| Compound | Space group | Functional | Remark | Bulk modulus [GPa] |
|---|---|---|---|---|
| ScLiGaAl | Pmmm | SevenNet-l3i5 (machine-learned potential) | doubtful: it relaxed to a cell whose proportions differ from the given one's by over 8% | 62 |